Computed values

Compound; Symmetry; System; Theory; Result
calcium copper sulfide CaCu2S2; I4/mmm; -; DFT (PBEsol); cell volume per atom 16.1 Å3/atom
MoWS3Te; P3m1; ε_biax = +1.6% in the (0001) plane; PBE+D3(BJ); strain component in the direction normal to (0001) -0.566 %